According to r²SCAN on r²SCAN+rVV10 geometries, a surface O atom (bonded to Ga and In, and to Zn of the adsorbate; 0.4 Å below the adsorbate-free surface's top heavy atom) beside the adsorbed product of the step O-H* + ZnEt2 → O-ZnEt* + C2H6 on InGaZnO$_{4}$ (amorphous, 6.9 surface OH per nm²) (adsorbed at a surface density of 0.86 × 10¹⁴ per cm²) (remark: one small patch, and a learned potential made the glass; the surface is metastable, as it has a lower form; the product may have lower forms) has a Q$_{Bader}$ of O (ground state) of -1.27 e and an O Bader charge (core-hole state, incl. hole charge) of -0.78 e.